Simulation summary

| Compound | Symmetry | Case | Functional | Remark | Result |
|---|---|---|---|---|---|
| AgInBi | Imm2, orthorhombic | - | PBE | - | average DOS within approximately ±0.2 eV of the Fermi level 0.418 states/eV per atom; average electron speed at the Fermi level 9.985 10⁵ m/s |
| PbSiGe₂ | P3m1, trigonal | uniaxial strain ∥ [0001]: -1.5% | r²SCAN+rVV10 | - | average DOS within approximately ±0.2 eV of the Fermi level 0.093 states/eV per atom |
| TiTa₃NbC₅ | Imm2, orthorhombic | - | PBE | - | average DOS within approximately ±0.2 eV of the Fermi level 0.311 states/eV per atom |
| 1T-titanium diselenide | - | - | vdW-DF-C09 | - | average DOS within approximately ±0.2 eV of the Fermi level 0.284 states/eV per atom; average electron speed at the Fermi level 4.021 10⁵ m/s |
| ordered NbAs₀.₂₅P₀.₇₅ | C2, monoclinic | biaxial ε_∥ = +2%, (010) plane | PBEsol | doubtful | average DOS within approximately ±0.2 eV of the Fermi level 0.122 states/eV per atom |
| InBNP | P3m1, trigonal | - | TPSS | - | average DOS within approximately ±0.2 eV of the Fermi level 0.366 states/eV per atom |
| MnCo₄Ni₃ | P4̄m2, tetragonal | biaxial ε_∥ = +1.6%, (100) plane | r2SCAN | - | average DOS within approximately ±0.2 eV of the Fermi level 0.757 states/eV per atom; spin polarization near the Fermi level -58.14 %; maximum site-projected spin moment 3.325 μ_B |
| ordered Sn₀.₈₇₅Si₀.₁₂₅ | P4̄3m, cubic | - | r²SCAN+rVV10 | doubtful | average DOS within approximately ±0.2 eV of the Fermi level 0.020 states/eV per atom |
| Mg₂MoN₂F | P6̄m2, hexagonal | - | LDA | - | average DOS within approximately ±0.2 eV of the Fermi level 0.284 states/eV per atom |
| ordered Hf₀.₂Zr₀.₈N | I4/m, tetragonal | uniaxial strain ∥ [001]: -1.5% | WC | - | average DOS within approximately ±0.2 eV of the Fermi level 0.310 states/eV per atom |
| Sn2CGe | R3m | -1% biaxial strain in the (10-10) plane | PBE | - | average DOS within approximately ±0.2 eV of the Fermi level 0.184 states/eV per atom; average electron speed at the Fermi level 4.310 10⁵ m/s; E(ε) − E(0) 1.833 meV per atom; mean in-plane normal stress in the tension-positive convention -1.273 GPa |
| Mn₂HgSn | Pmmm, orthorhombic | - | PBEsol | not the ground state | average DOS within approximately ±0.2 eV of the Fermi level 0.823 states/eV per atom; average electron speed at the Fermi level 3.234 10⁵ m/s; spin polarization near the Fermi level -45.30 %; maximum site-projected spin moment 3.438 μ_B |
| InGa4Bi5 | R3m | - | r2SCAN | - | average DOS within approximately ±0.2 eV of the Fermi level 0.091 states/eV per atom |
| WPI | P-6m2 | - | LDA | - | average DOS within approximately ±0.2 eV of the Fermi level 0.512 states/eV per atom |
| Ni₃In₂Bi₂ | C2/m, monoclinic | biaxial ε_∥ = +3%, (100) plane | PBEsol | - | average DOS within approximately ±0.2 eV of the Fermi level 0.558 states/eV per atom; E(ε) − E(0) 11.81 meV per atom; mean in-plane normal stress in the tension-positive convention 3.195 GPa |
| CdCuO₂ | P4/mmm, tetragonal | - | AM05 | - | average DOS within approximately ±0.2 eV of the Fermi level 0.207 states/eV per atom; average electron speed at the Fermi level 5.769 10⁵ m/s |